Computed values

AgSnTlS3 [Cmcm], -1.6% biaxial strain in the (001) plane by r2SCAN meta-GGA (remark: doubtful) -> 589 nm extinction coefficient 0.714
orthorhombic Al3Si5N9O [Pbcm, orthorhombic] by r2SCAN meta-GGA -> wavenumber of the lowest-lying optical phonon at the Brillouin zone centre (negative if imaginary) -285.7 cm-1, ⟨ε∞⟩ 4.479, long-wavelength refractive index n∞ averaged over polarisation directions 2.116
rhombohedral Ca8InN4 [R-3m, rhombohedral] by r2SCAN meta-GGA -> volume 26.1 Å^3/atom
tetragonal Ba2FeTaO6 [P4/mmm, tetragonal] by DFT-LDA (remark: not the ground state) -> total magnetic moment per atom 0.40 μB/atom
β-acetonitrile (C2H3N), at 3 GPa by HSE12 -> calculated energy band gap 8.02 eV
tetragonal Ru3PtNiAl5 [P4mm, tetragonal] by SevenNet-l3i5 (machine-learned potential) -> wavenumber of the lowest-lying optical phonon at the Brillouin zone centre (negative if imaginary) 39.40 cm-1
orthorhombic In2Te3 [Cmc2_1, orthorhombic] by HSE06+D3 -> unit-cell parameter a 4.381 Å, b 21.83 Å, unit-cell edge length c 7.143 Å, density ρ 5.955 g/cc, average nearest-neighbor distance ⟨dNN⟩ 2.806 Å, d_min(Te–first shell) 2.746 Å; vs lab value: In2Te3 (cubic, F-43m): density 5.75 g/cm³ (298 K)
monoclinic In2STe2 [P2/m, monoclinic] by r2SCAN+D3(BJ) -> volume 28.3 Å^3/atom
tetragonal In4BiS3 [I4/mmm, tetragonal] by HSE06 hybrid DFT -> calculated energy band gap 0.00 eV
Pb5S2SeTe2 [I4mm], +2.4% biaxial strain in the (110) plane by BLYP -> conduction-band effective mass 1.56 m0
trigonal AlRu2MoN4 [P3m1, trigonal], in the CrRu2MoN4 lattice by BLYP -> electronic DOS in a window of about ±0.2 eV centered on the Fermi energy 0.590 states/eV per atom
monoclinic SnO2 [P2_1/c, monoclinic] by DD-PBE0 -> calculated smallest valence-to-conduction band gap at the same k-point 2.406 eV; vs lab value: SnO2 (rutile, P42/mnm): band gap 3.5 eV
monoclinic TaSn3Se8 [P2/m, monoclinic] by v2-sregTM -> electronic DOS in a window of about ±0.4 eV centered on the Fermi energy 0.212 states/eV per atom
tetragonal CoNiGa2 [P4/mmm, tetragonal], ordered, space group P4/mmm, 33% unlike pairs by rev-vdW-DF2 -> electronic DOS in a window of about ±0.4 eV centered on the Fermi energy 0.503 states/eV per atom
hexagonal Ti2ZrRuN4 [P-6m2, hexagonal], at 9 GPa by OFR2 -> electronic DOS in a window of about ±0.2 eV centered on the Fermi energy 0.682 states/eV per atom
tetragonal MgBi2O6 [P-42_1m, tetragonal] by SCAN (remark: doubtful: it includes the strain energy of another functional's geometry) -> ΔE relative to the P42/mnm configuration 105.8 meV atom⁻¹
Ga5Al3As8 [R3m], +1% uniaxial strain along [11-20] by r2SCAN meta-GGA -> volume 22.9 Å^3/atom
Ti6C [P-31m] by HSE06 hybrid DFT -> volume 15.6 Å^3/atom
tetragonal Ba2AlPbS6 [P4/mmm, tetragonal] by r2SCAN meta-GGA -> formation enthalpy -1.16 eV/atom
orthorhombic Sn2SiGeO8 [Pmma, orthorhombic] by SevenNet-0 (machine-learned potential) -> volume 10.7 Å^3/atom
triclinic Ta10Nb3 [P-1, triclinic], at 12 GPa by DFT (PBEsol) -> calculated energy band gap 0.00 eV
MnRhCoGe [F-43m] by r2SCAN meta-GGA -> calculated energy band gap 0.00 eV
hexagonal TiCo7 [P-6m2, hexagonal] by AM05 (remark: doubtful) -> total magnetic moment per atom 1.06 μB/atom
trigonal CrRu2MoN4 [P-3m1, trigonal] by TASK -> electronic DOS in a window of about ±0.2 eV centered on the Fermi energy 0.926 states/eV per atom
trigonal Pt2Ni3Sn4 [P3m1, trigonal] by DFT (PBEsol) -> bulk modulus B0 144 GPa
monoclinic Ga6NP3As2 [Pm, monoclinic] by GFN1-xTB (tight binding) (remark: without LO-TO splitting) -> highest Γ-point phonon frequency 379 cm-1
monoclinic Cd2Al3GaTe8 [C2, monoclinic] by r2SCAN meta-GGA -> density ρ 5.015 g/cc, average nearest-neighbor distance ⟨dNN⟩ 2.665 Å, unit-cell parameter a 8.823 Å, b 11.87 Å, unit-cell edge length c 8.827 Å, lattice angle β of the conventional cell 90.01 deg
rhombohedral Mo5Al2C2N [R-3m, rhombohedral], at 5 GPa by DFT-LDA -> calculated energy band gap 0.00 eV
ZrRhAu [I4mm] by r2SCAN meta-GGA -> electronic DOS in a window of about ±0.2 eV centered on the Fermi energy 0.592 states/eV per atom, average electron speed at the Fermi level 3.029 10⁵ m/s
hexagonal Xe [P6_3/mmc, hexagonal] by vdW-DF3-opt2 -> orientationally averaged effective hole mass (harmonic average) 1.409 m0, G_Hill 2.48 GPa, VRH Young's modulus 6.22 GPa, second-order elastic constant C11 7.67 GPa, second-order elastic constant C12 3.02 GPa
SrAg2S2 [C2/c] by r2SCAN meta-GGA -> conduction-band effective mass 0.29 m0
cubic Ta3NbFe4Co4Ga4 [P-43m, cubic], (111) biaxial strain, ε = +1.5% by r2SCAN meta-GGA -> calculated energy band gap 0.00 eV